Calculated properties

When an O atom (of a hydroxyl; neighbours Ga at 1.85 Å (which has 4 O), In at 2.40 Å (5 O), In at 2.46 Å (5 O); H at 1.009 Å; 1.01 Å from the defect) at interstitial H (charge -1; as a hydroxyl; nearest metals Ga at 2.4 Å, Zn at 2.5 Å, In at 2.5 Å, Zn at 3.0 Å and In at 3.0 Å) in low-density amorphous InGaZnO₄ (4.75 g/cm³) is calculated with LAK ΔSCF on r2SCAN geometries (remark: a learned potential made the glass; it may ionize in a larger cell; metals trap two of the electrons, and in HSE06 such forms are almost never as stable as charge +1; without the cell's charged background, about 0.2 eV higher per unit of positive charge), the ΔBE(O 1s) relative to the O mean in the defect-free film is 1.28 eV.